Simulation summary

formula, space group, case, functional, minimum optical phonon frequency ω_min at the Γ point (imaginary modes negative) [1/cm]
cadmium telluride, "P6_222, no. 180", -, PET-OMAD-S (machine-learned potential), 18.90
TlGa3AlSb5, R3m, -, PET-MAD-S 1.6+D3(BJ) (machine-learned potential), 23.30
GeSi3, "P2/m, no. 10", uniaxial [100] strain of +0.5%, DFT-PBE, 76.63
CuIn2, "P-3m1, no. 164", at 1 GPa, DFT-PBEsol, 61.90